Calculated properties

When MoOF4 adsorbed on Cu2O(100) with 5.6 bridging OH per nm² (a model of copper's native oxide) (1.43 nm² cell) is calculated with transition-state theory on rev-vdW-DF2//r²SCAN+rVV10 (remark: not checked against measurements; an electron probably moves on adsorption), the molecular desorption activation energy from the local Arrhenius slope at 250 °C is 1.21 eV, the common logarithm of k_des in s⁻¹ for the molecularly adsorbed species leaving intact at 150 °C is 2.7, the common logarithm of k_des in s⁻¹ for the molecularly adsorbed species leaving intact at 250 °C is 5.5, the common logarithm of k_des in s⁻¹ for the molecularly adsorbed species leaving intact at 350 °C is 7.4 and the common logarithm of k_des in s⁻¹ for the molecularly adsorbed species leaving intact at 450 °C is 8.7.
When the F-vacancy pair (FO–VIn) in bixbyite indium oxide (charge -1, spin 1/2, on the In site with 6 O at a mean 2.19 Å, about C1 symmetry, nucleus: F with 3 In at 2.21 to 2.31 Å, part of the defect, 4.61 Å from the atom with the most spin) is calculated with r²SCAN on HSE06 geometries (remark: this charge is never the stable one), the atomic spin population (Voronoi partitioning) is 0.000 electrons.
We ran ωB97M-V//ωB97X-D3(BJ) on the gas-phase electron-impact dissociative ionization e + TeO3 → TeO2⁺ + O + 2e (remark: not checked against measurements; unsure, as CCSD(T) disagrees) and found that its thermodynamic energy threshold E_thr at 0 K is 12.40 eV.
When the aqueous Si-Si cleavage reaction between NH3 and the Si(SiH3)2(OH)-SiH3 cluster model of silicon (3 further explicit waters, etchant at 1 mol/L, direct path with no adduct) is calculated with r²SCAN-D4/SMD//B3LYP-D4 (remark: this method missed its lab check; the change with temperature is unreliable), the log10(k_Eyring/s⁻¹) per bond at 80 °C with 1 mol/L etchant is -7.1.
We ran PBE0-D3(BJ) on the gas-phase reaction Ga(NEt2)3 → GaH(NEt2)2 + EtN=CHMe (remark: not checked against measurements) and found that its reaction enthalpy at 298 K is 97.5 kJ/mol and its reaction entropy at 298 K and 1 bar is 196 J/(mol K).
We ran rev-vdW-DF2 on the surface step CH2OH(ads) → CHOH(ads) + H(ads) on CsCl-structured RuSi(110) with mixed Ru/Si termination and found that its stretched C-H bond length in the TS geometry (bond breaking) is 1.61 Å, its rigid-slab imaginary frequency at the first-order saddle point, given as a positive number is 722 cm-1, its net adsorbate charge at the transition state from Bader analysis is -0.16 e and its ΔZPE‡ (forward) is -0.15 eV.
When Ru(CO)4 adsorbed on Al-terminated RuAl(100) is calculated with rev-vdW-DF2, the ΔE_ZPE,ads is -0.01 eV, the net charge of the adsorbed species by Bader analysis is -1.79 e, the ΔΦ upon adsorption (1 adsorbate per 1.07 nm²) is 1.61 eV and the highest harmonic wavenumber of the adsorbate is 1978 cm-1.
When the reaction Ir(acac)3(g) + 9/2 CH3OH(g) → Ir(s) + 6 CH3CHO(g) + 3/2 C2H4(g) + 9/2 HCHO(g) (acac: acetylacetonate) is calculated with ωB97M(2) with measured sublimation enthalpies (remark: the same calculation in ωB97M-V missed its lab check), the ΔH_rxn(298 K) is 6.45 eV.
When C-site Ga (GaC) in 4H-silicon carbide (P6_3mc, No. 186) (4H polytype, hexagonal (h) C site, charge +1, 2 unpaired electrons) is calculated with PBEsol (partly with r²SCAN force constants) + T-matrix (remark: not checked against measurements; the defect's scattering is probably a little low; a weak resonance can come from the cell's size; leaves out scattering by the defect's spin or reorientation; from a small supercell, whose images affect the defect strongly; sensitive to a small gap between the defect's levels), the frequency of resonant phonon scattering is 3.8 THz.
We ran r²SCAN+rVV10 on a stack of α-In2Se3 (fourfold side down), α-In2Se3 (fourfold side up) and α-In2Se3 (fourfold side down) (bottom to top) in AbBcA CaBbC AbBcA stacking (sites lettered from the bottom, anions in capitals) (remark: not checked against measurements) and found that its layer-resolved CBM weight (layer 2, numbered bottom to top) is 46 % and its layer-resolved CBM weight (layer 3, numbered bottom to top) is 42 %.
When the reaction cyclo[CH2CH2CHCHCH]* → CpH* + H* on Si-terminated PtSi(011) (axes b < a < c) is calculated with harmonic transition-state theory on rev-vdW-DF2 (remark: this method missed its lab check on barriers), the log₁₀ of the forward rate constant kf (s⁻¹) at 200 °C is 4.8, the log₁₀ of the forward rate constant kf (s⁻¹) at 300 °C is 6.4, the log₁₀ of the forward rate constant kf (s⁻¹) at 400 °C is 7.6 and the 300 °C reverse rate constant per site at unit coverages, log10(k/s⁻¹) is 2.2.
We ran r²SCAN with half a core hole on an O atom (neighbours Zn at 1.98 Å (which has 4 O), Zn at 1.98 Å (4 O), Zn at 2.04 Å (5 O), In at 2.27 Å (6 O)) in amorphous 1:1:4 indium-gallium-zinc oxide (defect-free, quenched sample 4, 1 eV broadening, energy scale calibrated to ZnO's measured peak) (remark: not checked against measurements; a learned potential made the glass) and found that its cross section at the 1st of 3 maxima in the O K-edge NEXAFS spectrum is 1.11 Mb, its O K-edge absorption cross section at the 2nd of 3 peaks is 1.09 Mb and its O K-edge XANES peak cross-section (peak 3 of 3) is 0.72 Mb.
We ran HSE06 hybrid DFT on Sr at a substitutional site (SrSi) in diamond cubic silicon (Fd-3m, No. 227) (remark: a charge may not be stable) and found that its (1-/2-) defect level above the top of the valence band is 1.12 eV and its (1-/2-) defect level below the bottom of the conduction band is 0.02 eV.
We ran transition-state theory on optB88-vdW//r²SCAN+rVV10 on the reaction Ru(PhEt)(Et-chd) → Ru(PhEt)* + Et-chd* (Ru(PhEt)(Et-chd) = (1-ethyl-1,4-cyclohexadiene)(ethylbenzene)ruthenium) at a full inhibitor layer of trimethoxy(propyl)silane (bound by Si(nPr)(OMe)3 → SiC6H15O3* + ½ H2; 1.9 per nm²), less one molecule per cell, on clean ruthenium (0001) surface (1.57 nm² cell, gas at 10 Pa) (remark: not checked against measurements; a by-product's leaving isn't counted; an upper limit; with estimated vibrations) and found that its log10(net TOF / s⁻¹) at 150 °C, without competing reactions is 4.2, its log10(net TOF / s⁻¹) at 250 °C, without competing reactions is 4.1 and its log10(net TOF / s⁻¹) at 350 °C, without competing reactions is 4.1.
When the B-F pair (BSi–FO) in alpha-quartz silica (charge 0, C1 symmetry, local vibrational mode: the 3rd highest of 5, in a phonon gap) is calculated with HSE06 at r²SCAN's lattice (remark: its lab check passed, but had no case like this), the harmonic wavenumber ν̃ is 944 cm-1.
We ran r²SCAN ΔSCF on r²SCAN+rVV10 geometries on an N atom (in C12H29N3Ta; bonded to 2 C and Ta) of reacted Ta(NtBu)(NEt2)3 (split into C12H29N3Ta (on Si and Ti) and C4H10N (on Si and Ti)) on bare C54-TiSi2(001) (coverage 0.64 per nm²) (remark: its lab check passed, but had no case like this; the thin slab distorts; the surface is metastable, as it has a lower form; other products may be lower) and found that its binding energy Eb of the nitrogen 1s level with respect to the Fermi energy after calibration to one experimental line is 398.06 eV.
When polar orthorhombic (Pca21) HfO2 with La on 3.12% of the cation sites and F on 1.56% of the anion sites (stress-free, one quasi-random Hf31LaO63F cell) is calculated with HSE06 hybrid DFT (remark: not checked against measurements), the BH is 214 GPa and the VRH shear modulus is 114 GPa.
We ran ωB97X-D3(BJ) on gaseous Si(OMe)3(O2CH)⁺ (doublet, cation of: (formato)trimethoxysilane) and found that its Hirshfeld charge on Si is 0.64 e, its Hirshfeld charge of the least positive methoxo (OCH₃) ligand is -0.02 e, its highest net Hirshfeld charge of any OCH3 ligand is 0.17 e, its Hirshfeld charge on the formato ligand is 0.22 e, its Si Hirshfeld spin population is 0.01 and its minimum Hirshfeld spin on an individual OCH₃ fragment is 0.00.
We ran optB88-vdW//rev-vdW-DF2 on the surface reaction AlH(ads) → Al(ads) + H(ads) on Al/Ir-terminated IrAl(110) (remark: the same calculation in rev-vdW-DF2 missed its lab check; an earlier saddle may be higher; only an estimate, as no saddle converged) and found that its barrier height from the adsorbed reactant to the transition state is 0.44 eV.
When a short-circuited Cr(001)/BaTiO3(001)/Cr(001) capacitor with a tetragonal P4mm film (16 cation planes thick, ending in TiO2 below and BaO above, bcc Cr strained to fit the film, single domain, polarized away from the top interface, reached by spontaneous reversal from the opposite polarity, planes counted from the interface that the polarization points away from) is calculated with r²SCAN+rVV10 (remark: not checked against measurements), the DOS at the Fermi level in cation layer 1 is 0.038 per eV per cation, the DOS at the Fermi level in cation layer 2 is 0.42 per eV per cation, the DOS at the Fermi level in cation layer 3 is 0.0056 per eV per cation, the DOS at the Fermi level in cation layer 4 is 0.53 per eV per cation, the DOS at the Fermi level in cation layer 5 is 0.0055 per eV per cation and the DOS at the Fermi level in cation layer 6 is 0.36 per eV per cation.
We ran CCSD(T)//ωB97X-D3(BJ) on the GeH⁻ + F dissociation channel of electron attachment to an isolated GeHF molecule (remark: not checked against measurements) and found that its thermodynamic energy threshold E_thr at 0 K is 4.12 eV.
We ran ωB97M-V//ωB97X-D3(BJ) on gaseous NiF(dmap) (name: (1-dimethylamino-2-propoxo)fluoronickel) and found that its anion energy change on optimisation from the neutral molecule's geometry is -0.23 eV.
When the gas-phase dissociative ionization e⁻ + AlF3(SMe2) → AlF3 + Me2S⁺ + 2 e⁻ is calculated with ωB97M-V//ωB97X-D3(BJ) (remark: not checked against measurements), the thermodynamic energy threshold E_thr at 0 K is 9.84 eV.
We ran r²SCAN+rVV10 on initially bare NiAl(110), after adsorbing 8.7 Cl per nm² (0.92 nm² cell) and found that its back bonds broken per computational cell is 0.0.
We ran r²SCAN+rVV10 on the reaction CH3* → CH2* + H* (decomposition of an adsorbed fragment; the group's H moves to a surface C atom that is two bonds from its site) at two neighbouring top atoms (C-CH3 and bare C) on otherwise H-covered diamond(111) (0.88 nm² cell) and found that its TS bond length of the new H-C bond is 1.42 Å, its TS bond length of the scissile C-H bond is 1.49 Å and its lower limit for the imaginary reaction-coordinate frequency of the activated complex is 1971 cm-1.
When H at the coincidence interface of Rh(111) with Ti-terminated TiN(111) (one solute atom per 1.00 nm², matched at 16:13 surface cells, rotated by 13.9°, TiN strained by -0.4% and -0.4%) is calculated with DFT (PBEsol) (remark: the same calculation in r2SCAN missed its lab check; an idealized interface, with no sites tried inside the TiN; the conductor would break within itself first), the Rice-Wang strengthening energy per solute atom (positive = strengthening, negative = embrittling), solute remaining on the TiN surface is -1.18 eV.
When gaseous Me2S2 (name: dimethyl disulfide) is calculated with ωB97M-V//ωB97X-D3(BJ), the energy of the optimised cation relative to the vertically ionised molecule is -0.89 eV.
We ran RPBE on a Si dangling bond (backed by two Si and one Ge, a centre of the Pb family) near the interface of SiO2/Si0.75Ge0.25(001) strained to Si (0.9 Å into the Si0.75Ge0.25 from interface 1, total charge 0, reaction: Si-H + HF → Si-F + H2) (remark: one path at one site in one model; the products have a lower arrangement; not checked against measurements) and found that its activation energy for the reverse reaction, Ea,r is 1.80 eV and its energy change of the reaction (products minus reactants) is -0.40 eV.
When an orthorhombic (Pca2_1) Hf0.5Zr0.5O2(001) ferroelectric capacitor with Mo(110) electrodes at zero bias (8 cation planes thick, ordered alloy, bcc Mo strained to fit the film, abrupt single-domain model, polarization counted from cubic fluorite, with 1/2 O added for each outermost cation at its top interface, polarized toward the top interface) is calculated with LDA on r²SCAN+rVV10 geometries (remark: not checked against measurements; includes any change in the interface's reconstruction), the uncorrected change in energy on oxygen uptake by the stoichiometric interface, with O2 at 0 K as reference is -4.68 eV per O added.
When a Zn atom (bonded to 3 O; to 4 O without the defect; 1.84 Å from the defect) at an O vacancy (charge 0; the missing O was bonded to 1 In and 2 Zn; nearest metals In at 1.8 Å, Zn at 1.8 Å, Zn at 2.2 Å, Zn at 2.8 Å and In at 3.4 Å) in amorphous 1:1:2 indium-gallium-zinc oxide is calculated with LAK on r²SCAN geometries (remark: such values missed their lab check; a learned potential made the glass), the C_Q (e²qQ/h) of ⁶⁷Zn is 25.2 MHz.
When interstitial N (N_i) in tetragonal Al3Ru2 (I4/mmm, No. 139) (under 1 bar each of NH3 and H2, if no compound forms) is calculated with RPBE on rescaled r²SCAN geometries (remark: not checked against measurements), the log10 of the nitrogen solubility (atoms per host atom) at 100 °C is -18.4, the log10 of the nitrogen solubility (atoms per host atom) at 400 °C is -9.9 and the log10 of the nitrogen solubility (atoms per host atom) at 800 °C is -5.7.
We ran r2SCAN meta-GGA on a freestanding 4.01-nm-thick (111)-oriented thin film of cubic scandium trialuminide (Al3Sc) (Pm-3m, No. 221) (17 atomic layers, 300 K, current along [10-1]) (remark: not checked against measurements) and found that its ballistic conductance per unit width is 21.4 G₀/nm, its ballistic conductance per unit cross-sectional area is 0.414 ×10¹⁵ S/m², its ballistic conductance per unit area relative to bulk is 0.724 and its σ/σ_bulk (same constant τ) is 0.505.